Simulation summary

Crystal & Symmetry & System & Functional & Remark & Formation energy [eV] \\
\hline
In4AlN5 & Cm & neutral In vacancy (site 2 of 4), 30-atom cell, from the pure elements & r²SCAN & - & 6.33 \\
Ba4Sn2Bi5 & P-1 & neutral vacancy on the tin sublattice, 33 atoms per supercell, pure elements as reference & MACE-MPA-0 (machine-learned potential) & - & 0.53 \\
ordered Ba0.5Sr0.5Zn & P4/mmm & neutral native barium interstitial, 32 atoms per supercell, pure elements as reference & GGA-PBEsol & - & 1.62 \\
ordered Sc2Hf0.5Ti0.5O5 & Cm & neutral vacancy on the scandium sublattice (site 3 of 4), 48 atoms per supercell, pure elements as reference & BEEF-vdW & doubtful: it includes the strain energy of another functional's geometry & 13.69 \\
HgZn5S6 & P3m1 & neutral Hg-on-Zn antisite (site 4 of 5), 48-atom cell, from the pure elements & GGA-PBEsol & - & 1.38 \\
ZrFe6P4 & P-6m2 & neutral vacancy on the phosphorus sublattice (9-fold site), 33 atoms per supercell, pure elements as reference & GGA-PBEsol & - & 5.11 \\
MgHgZn4S6 & P3m1 & neutral magnesium-on-zinc antisite defect (site 4 of 4), 36 atoms per supercell, pure elements as reference & r²SCAN & - & -1.37 \\
BaAu3Ga2 & P6/mmm & neutral H interstitial, 36-atom cell, from the pure elements & GGA-PBEsol & - & 0.23 \\